Simulation summary

| crystal | space group | case | functional | remark | result |
|---|---|---|---|---|---|
| AgAl3Bi2Se2 | P-4m2, tetragonal | - | HSE | - | formation energy from the elements -0.3 eV per atom |
| TaMoIr2Co4 | Cmmm | -1.5% uniaxial strain along [001] | r²SCAN | - | mean density of states in a window of roughly ±0.2 eV centred on E_F 0.447 states/eV per atom; spin polarisation in the vicinity of the Fermi level -35.79 %; maximum local spin moment 0.870 μ_B |
| TiNi2Pd2Cu3 | P4mm, tetragonal | - | PBEsol+SOC | - | mean density of states in a window of roughly ±0.2 eV centred on E_F 0.317 states/eV per atom |
| Mg4TiSnO8 | P-1 | -1.5% biaxial strain in the (001) plane, other dimensions held | GGA-PBEsol | - | E_strain 6.235 meV atom⁻¹; avg. in-plane stress (+ = tension) -5.254 GPa |
| InBi2Se4 | R-3m, rhombohedral | - | rVV10 | without LO-TO splitting | top zone-centre optical mode 159 cm^-1 |
| V3WNi3Si5 | R3m | - | PBEsol+DMFT | - | largest persistent d-electron local moment in the paramagnet 0.610 μ_B; largest instantaneous d-shell magnetic moment 2.008 μ_B; m*/m_band 1.461 |
| Ni3AuSn2 | P6/mmm | P6/mmm order with 67% unlike pairs | HSE | - | mean density of states in a window of roughly ±0.4 eV centred on E_F 0.420 states/eV per atom |
| SnZnSSe | P3m1 | +3% biaxial strain in the (0001) plane, other dimensions held | rev-vdW-DF2 | - | hole effective mass (harmonic mean over directions) 0.429 mₑ; E_strain 14.28 meV atom⁻¹; avg. in-plane stress (+ = tension) 2.888 GPa |
| Ga4As3N | Pm-3m, cubic | - | LAK | doubtful | mean density of states in a window of roughly ±0.2 eV centred on E_F 0.434 states/eV per atom |
| RaMnTeO6 | P312, trigonal | - | AK13 | - | net magnetization 0.3 μ_B/atom |
| IrPtCuAl3 | Pmm2 | - | r²SCAN | - | theoretical density 8.984 g/cm³; average nearest-neighbor distance ⟨d_NN⟩ 2.454 Å; length of lattice vector a 4.042 Å; cell length b 4.159 Å; unit cell dimension c 5.848 Å; average Ir-site bond length (10 nearest neighbors) 2.790 Å |
| MgSnSeTe | P3m1, trigonal | - | r²SCAN+rVV10 | - | theoretical density 4.590 g/cm³; average nearest-neighbor distance ⟨d_NN⟩ 2.732 Å; length of lattice vector a 4.243 Å; unit cell dimension c 16.22 Å; average first-shell bond length around the Mg site 2.654 Å |